First-principles data

transition-state theory on optB88-vdW//r²SCAN+rVV10 predicts that the reaction HfCp(NMe2)3 → C11H22HfN3* + H* (by C-H scission; HfCp(NMe2)3 = (cyclopentadienyl)tris(dimethylamido)hafnium) at a full inhibitor layer of trimethoxy(propyl)silane (bound by Si(nPr)(OMe)3 → SiC6H15O3* + ½ H2; 1.9 per nm²), less one molecule per cell, on bare ruthenium(0001) (10 Pa gas pressure, 1.57 nm² cell) (remark: not checked against measurements; with estimated vibrations) has a Arrhenius activation energy of the reaction from the adsorbed state (250 °C) of 0.58 eV, a log10 of the rate constant of the reaction from the adsorbed state in s⁻¹ (250 °C) of 7.5, a log10 of the reverse rate constant in s⁻¹ (250 °C) of 6.0 and a log10 of the reaction probability per collision (250 °C) of 0.0.
transition-state theory on HSE06-D3(BJ)//r²SCAN+rVV10 predicts that the reaction NH2* + PhSH → SPh* + NH3 (PhSH = benzenethiol) on non-crystalline Si3N4 with 4.3 surface NH2 and 4.3 surface NH per square nanometer (10 Pa gas pressure, 1.16 nm² cell) (remark: r2SCAN+rVV10 missed its lab check on sticking probabilities; a lower path may exist; its edge-sharing tetrahedra may be unusually reactive; one patch of a glass that a learned potential made; the slab has a lower form) has a Arrhenius activation energy of the reaction from the adsorbed state (250 °C) of 1.06 eV, a log10 of the rate constant of the reaction from the adsorbed state in s⁻¹ (250 °C) of 1.8, a log10 of the reverse rate constant in s⁻¹ (250 °C) of 5.8 and a log10 of the reaction probability per collision (250 °C) of -7.1.